Computed values

We ran r2SCAN meta-GGA on FeTaB4(11-20) [P6/mmm, hexagonal] (6.2 Å thick film) and found that its spin polarization near EF is 2.10 % and its maximum local spin moment is 2.043 μ_B. When boron incorporated on the selenium sublattice in a sheet of Pd2Te2SeS (1 out of 4) is calculated with r²SCAN+D3(BJ), the cell parameter a is 3.771 Å, the vertical height h between the lowest and highest atoms is 7.964 Å, the average distance from the dopant site to its 3 nearest neighbors is 2.121 Å and the relative variation of the area per atom is -2.607 %. We ran r2SCAN meta-GGA on wurtzite cadmium oxide(11-20) (9.1 Å thick film) and found that its electron affinity is 5.2 eV. When a neutral O vacancy (site 2 of 5) in Sc2AlNbO7 [Cm] (33-atom cell, from the pure elements) is calculated with HSE06 hybrid DFT, the E_form is 6.5 eV. We ran r2SCAN meta-GGA on a two-dimensional crystal of Ga2RaBr6 and found that its calculated largest spacing between adjacent energy levels near the Fermi level is 3.897 eV and its calculated E_gap (HOMO-LUMO) is 3.897 eV. When Zn3CdGe2Pb2As8 [C2, monoclinic] is calculated with HSE06 hybrid DFT, the calculated energy band gap is 0.0 eV. When Cu12NbTi2 [I4/m, tetragonal] is calculated with GGA-PBEsol, the volume is 12 Å3/atom. When FeMn3Sc2 [P6_3/mmc, hexagonal] is calculated with PBEsol+DMFT, the largest lasting magnetic moment of any d shell in the paramagnetic regime is 0.802 μ_B and the largest equal-time local magnetic moment of any d shell is 2.241 μ_B. When As14In2Te19 [P1, triclinic] (well-separated dopants) is calculated with rVV10, the d_min(In–In) is 5.110 Å. When a neutral aluminum vacancy (5-fold site) in Al2Rh2Ca [P4/nmm, tetragonal] (30-atom host supercell, chemical potentials taken from the elemental phases) is calculated with vdW-DF2 (remark: doubtful: it includes the strain energy of another functional's geometry), the E_form is 1.6 eV. We ran r2SCAN meta-GGA on RbTl2NbSe4 [I-42m] and found that its median of the optical transition energies is 4.498 eV. We ran rev-vdW-DF2 on silicon incorporated on the platinum sublattice in L12 Pt3Ti [Pm-3m, cubic] (1 out of 24) (remark: doubtful) and found that its mean density of states in a window of roughly ±0.4 eV centred on EF is 0.960 states/eV per atom. We ran GGA-PBEsol on Nb7Ta2(010) [C2/m, monoclinic] (7.0 Å thick film) and found that its electron work function is 4.7 eV. We ran BEEF-vdW on AgAu2 [I4/mmm, tetragonal] and found that its calculated energy band gap is 0.0 eV. We ran BEEF-vdW on BaPb2C2O6F2 [R-3m] (remark: doubtful: it includes the strain energy of another functional's geometry) and found that its heat of formation is -2.0 eV/atom. When Ge substituting for Al in LaGa2Al2 [I4/mmm] (25% Ge) is calculated with SCAN, the mean density of states in a window of roughly ±0.4 eV centred on EF is 0.430 states/eV per atom.